Crystal, Case, Theory, Remark, "log10[k(100 °C)/s⁻¹], starting from the adsorbed state", "log10[k(200 °C)/s⁻¹], starting from the adsorbed state", "log10[k(300 °C)/s⁻¹], starting from the adsorbed state", "log10[k(400 °C)/s⁻¹], starting from the adsorbed state"
H-covered Si(100)-(2×1) at 1 ML (one H per dimer atom), "reaction Si-H* + Cu(hfac)2 → Si-Cu(hfac)* + Hhfac (ligand exchange on a hydrogen-ended surface), periodic surface cell, 1.18 nm²", transition-state theory on r2SCAN+rVV10, not checked against measurements; crowded by its periodic images; the products lie above the transition state, -2.1, 1.2, 3.3, 4.7